Calculated properties

| compound | case | theory | remark | E(modified film + released H<sub>2</sub>O) − E(bare film + consumed HF), per pair of charges added to the faces [eV] |
|---|---|---|---|---|
| free-standing (011) slab of polar orthorhombic (Pca21) ZrO<sub>2</sub> with 12 cation layers | polar axis [001], positive face: F⁻ added, negative face: O → F, 1 each per 38 Å² | one-shot HSE06 on r2SCAN+rVV10 orbitals and geometries | not checked against measurements; rough, as the bare film leaves this phase | -1.972 |